Simulation summary

Calculations on the reaction Cl(g) → Cl(surface) on W(110)-(2×1)-O (0.5 ML, threefold hollow sites) after adsorption of 7.1 Cl atoms/nm² (1.13 nm² cell) with rev-vdW-DF2//r2SCAN+rVV10 (remark: r2SCAN+rVV10 missed its lab check; a rebuilt layer, which a real surface needn't reach) yield an average ΔE of reaction over the coverage range from zero to the present coverage of -3.36 eV.

Calculations on the reaction HF(g) → HF(surface, split or whole) on GaN(10-10), with one NH2 on each top Ga and one H on each top N, after adsorbing 6.1 HF per nm² (0.99 nm² cell) with HSE06//r2SCAN+rVV10 (remark: not checked against measurements) yield an average ΔE of reaction over the coverage range from zero to the present coverage of -1.19 eV and an average reaction energy from 4.1 per nm² to this coverage of -1.26 eV.